{"compound": "cubic AlRu", "space_group": "#221", "system": "atomic site-swapping disorder, Bragg–Williams S = 0.75 (1 perfect order, 0 complete disorder), ferromagnetic initial moments, no thermal vibrations, orientationally averaged, spin-up and spin-down channels conducting in parallel", "method": "r2SCAN + Kubo-Greenwood on PBEsol geometries", "remark": "not checked against measurements; spin mixing could raise it; some moments ended antiparallel, which may not be the lowest order; this functional tends to overestimate metals' moments", "residual resistivity ρ0 [μΩ·cm]": 173}